Simulation summary

At the DFT-HSE06 level, Ir on Al's site in InAlP2 (P-4m2) (remark: a charge may not be stable) shows a highest stable charge of 2 e and a lowest stable charge of -2 e. According to DFT-HSE06, an Ag interstitial in BiSbTe3 (P2/m) (atomically ordered alloy) (remark: a lower state may be missing; this method missed its lab check) has a highest stable charge of 1 e and a lowest stable charge of 0.00 e. At the r²SCAN+rVV10 with HSE06 band edges level, an Ir atom occupying a Ge lattice site in cristobalite-like germanium diselenide (I-42d) (remark: a further charge may be stable) shows a highest stable charge of 1 e and a lowest stable charge of -3 e. According to r²SCAN with HSE06 band edges, a Ni interstitial in ordered AlSb0.125As0.875 (F-43m) (atomically ordered alloy) (remark: a lower state may be missing) has a highest stable charge of 1 e and a lowest stable charge of 0.00 e. According to DD-RSH-CAM, a Ni interstitial in ordered InAs0.25P0.75 (P-43m) (atomically ordered alloy) (remark: a lower state may be missing; a further charge may be stable; this method missed its lab check) has a highest stable charge of 2 e and a lowest stable charge of 0.00 e. At the r²SCAN with HSE06 band edges level, a K atom occupying a Zn lattice site in zinc-blende ZnSe (F-43m) (remark: this method missed its lab check) shows a highest stable charge of 1 e and a lowest stable charge of -1 e.